compound, space group, system, theory, remark, result
CsKBaMnBr6, P3m1, -, r²SCAN, -, highest Gamma-point phonon wavenumber of the calculated cell 182.7 cm^-1; largest on-site spin moment 4.615 μ_B
HfTiO4, Pmn21, -, PBEsol, -, highest Gamma-point phonon wavenumber of the calculated cell 680.6 cm^-1
TlIn4IBr4, Imm2, -, r²SCAN, -, highest Gamma-point phonon wavenumber of the calculated cell 100.6 cm^-1; TlIn4I5–TlIn4Br5 mixing energy (Immm endmembers as reference) 3.962 meV/atom
Al3GaP2N2, I4/mmm, -, PET-OMAD-S (machine-learned potential), -, highest Gamma-point phonon wavenumber of the calculated cell 511.7 cm^-1
Y2GeBrCl, C2/m, -, LDA, -, highest Gamma-point phonon wavenumber of the calculated cell 240.4 cm^-1; Y2GeCl2–Y2GeBr2 mixing energy (P-3m1 endmembers as reference) 1.823 meV/atom
Au2ZnGeS4, I-4, -, PET-MAD-S 1.6 (machine-learned potential), -, highest Gamma-point phonon wavenumber of the calculated cell 348.0 cm^-1
AgHg2InSe2S2, Fmm2, -, BEEF-vdW, -, highest Gamma-point phonon wavenumber of the calculated cell 264.2 cm^-1
KLi2As, Pmmn, -, PBEsol, -, highest Gamma-point phonon wavenumber of the calculated cell 441.1 cm^-1
LaSO3Cl, P21/m, -, r²SCAN, -, highest Gamma-point phonon wavenumber of the calculated cell 1011 cm^-1
ZnSe, P42/mnm, -, vdW-DF3-opt2, -, highest Gamma-point phonon wavenumber of the calculated cell 227.4 cm^-1
RbCdYBr3Cl3, P1, -, HSE06, -, highest Gamma-point phonon wavenumber of the calculated cell 253.8 cm^-1; RbCdYBr6–RbCdYCl6 mixing energy (P312 endmembers as reference) -0.552 meV/atom
Cu2ZnSnSeS3, Cm, -, r²SCAN, -, highest Gamma-point phonon wavenumber of the calculated cell 317.8 cm^-1; Cu2ZnSnS4–Cu2ZnSnSe4 mixing energy (P-42m endmembers as reference) 4.901 meV/atom
Ba2AgAuO4, C2/m, -, r²SCAN, -, highest Gamma-point phonon wavenumber of the calculated cell 549.7 cm^-1
CuAlS2, P42/m, -, r²SCAN, -, highest Gamma-point phonon wavenumber of the calculated cell 513.3 cm^-1
MnO, R3m, -, PET-OMat-S (machine-learned potential), doubtful: it relaxed to a cell whose proportions differ from the given one's by over 8%, highest Gamma-point phonon wavenumber of the calculated cell 457.4 cm^-1
Hg2MnZnS2Se2, P1, ε_biax = +1.5% in the (001) plane, MACE-MPA-0 (machine-learned potential), -, highest Gamma-point phonon wavenumber of the calculated cell 256.9 cm^-1; strain energy 2.781 meV/atom; mean in-plane stress (negative in compression) 1.143 GPa